First-principles data

gas-phase dissociation YH(vinyl)2⁺ (rearranged) → YH(vinyl) + C2H3⁺ | ωB97M-V//ωB97X-D3(BJ) (remark: not checked against measurements) | dissociation energy at 0 K: 6.51 eV
gas-phase dissociation LaHEt2⁻ → LaEt2 + H⁻ | ωB97M-V//ωB97X-D3(BJ) (remark: not checked against measurements) | dissociation energy at 0 K: 2.66 eV
gas-phase dissociation RhCp(PF3)⁻ → Rh(PF3) + Cp⁻ | ωB97M-V//ωB97X-D3(BJ) (remark: not checked against measurements) | dissociation energy at 0 K: 2.76 eV
CF3OO⁻(g) → CF3(g) + O2⁻(g), parent molecule: trifluoromethylperoxyl radical | ωB97M-V//ωB97X-D3(BJ) (remark: not checked against measurements) | dissociation energy at 0 K: 3.74 eV
loss of neutral NH2 from Mo(NH2)3⁻ to form Mo(NH2)2⁻ in the gas phase | ωB97M-V//ωB97X-D3(BJ) (remark: not checked against measurements) | dissociation energy at 0 K: 3.33 eV
gas-phase dissociation Si(nBu)Cl3⁻ → SiCl3 + nBu⁻ | ωB97M-V//ωB97X-D3(BJ) (remark: not checked against measurements) | dissociation energy at 0 K: 4.27 eV
gas-phase fragmentation of the rearranged CHFI2⁺ cation to I⁺ and neutral CHFI | ωB97M-V//ωB97X-D3(BJ) (remark: not checked against measurements) | dissociation energy at 0 K: 3.06 eV
gas-phase dissociation Ta(NEtMe)2⁺ (rearranged) → Ta(NEtMe)⁺ (rearranged) + NEtMe | ωB97M-V//ωB97X-D3(BJ) (remark: not checked against measurements; a ground state's spin is unsure) | dissociation energy at 0 K: 4.90 eV
the gas-phase dissociation Mo(CO)3(PF3)⁺ → Mo(CO)3 + PF3⁺ | ωB97M-V//ωB97X-D3(BJ) (remark: not checked against measurements; far from the other functionals) | dissociation energy at 0 K: 4.99 eV
gas-phase dissociation SeH(SiMe3)⁺ → SeH + SiMe3⁺ | ωB97M-V//ωB97X-D3(BJ) (remark: not checked against measurements) | dissociation energy at 0 K: 1.13 eV
dissociation of isolated PdH⁻ to the Pd⁻ + H limit | ωB97M-V//ωB97X-D3(BJ) (remark: not checked against measurements) | dissociation energy at 0 K: 2.95 eV
AlCl2(NSi2H6)⁻(g) → AlCl2(g) + NSi2H6⁻(g) | ωB97M-V//ωB97X-D3(BJ) (remark: not checked against measurements) | dissociation energy at 0 K: 2.95 eV